CsC3ON3 (P21/c) by r2SCAN meta-GGA -> electronic contribution to the dielectric constant 2.63, ionic dielectric constant ε_ion 2.45, refractive index 1.62, n_max − n_min 0.281, R (below Eg) 0.056, electronic polarizability 12.0 Å³ per formula unit
niobium(IV) oxide (No. 14) by HSE06 hybrid DFT -> electronic contribution to the dielectric constant 8.16, refractive index 2.86, n_max − n_min 0.561, R (below Eg) 0.232, electronic polarizability 6.10 Å³ per formula unit; vs observed: NbO2 (low-temperature tetragonal, I41/a): electronic permittivity = 7.4 (along c, 298 K, IR reflectance oscillator fit)